First-principles data

PBEsol run on TiMnFe2Ir2Al2 (Fmm2) finished: mean density of states in a window of roughly ±0.4 eV centred on EF = 0.550 states/eV per atom, spin polarization P close to the Fermi level = 68.23 %, max. atomic spin moment ms = 2.770 Bohr magnetons, energy relative to the P-4m2 ordering with 100% unlike pairs = 35.18 meV per atom
r²SCAN run on Ga3B2SbN3As3 (P31m), at 3 GPa finished: mean density of states in a window of roughly ±0.4 eV centred on EF = 0.197 states/eV per atom
PBEsol run on In6PBi2Sb3 (Cm), +1% uniaxial strain along [001] finished: mean density of states in a window of roughly ±0.4 eV centred on EF = 0.104 states/eV per atom, total energy per atom referenced to zero strain = 0.442 meV per atom, σ_uniaxial (tensile > 0) = 0.440 GPa
PBEsol run on Fe2Ni9Pb (P4/mmm) finished: mean density of states in a window of roughly ±0.4 eV centred on EF = 0.832 states/eV per atom, spin polarization P close to the Fermi level = -42.19 %, max. atomic spin moment ms = 2.850 Bohr magnetons, magnetocrystalline anisotropy energy (MAE, easy axis positive) = 0.007 meV per atom, magnetocrystalline anisotropy constant K (K > 0 for an easy axis) = 0.101 MJ/m³, local orbital moment on the most magnetic species = 0.052 Bohr magnetons
SOGGA run on Nb5Si3 (I4/mcm), ε_biax = -3.6% in the (110) plane finished: mean density of states in a window of roughly ±0.4 eV centred on EF = 0.428 states/eV per atom
optB88-vdW run on LaFeIrSi2 (C2) finished: mean density of states in a window of roughly ±0.4 eV centred on EF = 0.535 states/eV per atom
vdW-DF3-opt2 run on Ru5Ni2Ge4 (P3m1) finished: mean density of states in a window of roughly ±0.4 eV centred on EF = 0.786 states/eV per atom
HSE12 run on NbPdSi (Pnma), +1% biaxial strain in the (001) plane finished: mean density of states in a window of roughly ±0.4 eV centred on EF = 0.372 states/eV per atom, total energy per atom referenced to zero strain = 2.833 meV per atom, direction-averaged in-plane stress σip (positive for tension) = 3.245 GPa
r2SCAN+SOC run on TaRuCu3Pt (R3m) finished: mean density of states in a window of roughly ±0.4 eV centred on EF = 0.780 states/eV per atom
AM05 run on PdSn3 (Cmce) finished: mean density of states in a window of roughly ±0.4 eV centred on EF = 0.375 states/eV per atom
HSE06 run on Ir4Rh4Zn4Al3In (P-42m) (remark: doubtful) finished: mean density of states in a window of roughly ±0.4 eV centred on EF = 0.229 states/eV per atom
HSE06 run on Zr2OsCo (R-3m), ε_biax = +3% in the (110) plane (remark: not the ground state) finished: mean density of states in a window of roughly ±0.4 eV centred on EF = 0.416 states/eV per atom, max. atomic spin moment ms = 1.907 Bohr magnetons, total energy per atom referenced to zero strain = 26.82 meV per atom, direction-averaged in-plane stress σip (positive for tension) = 7.808 GPa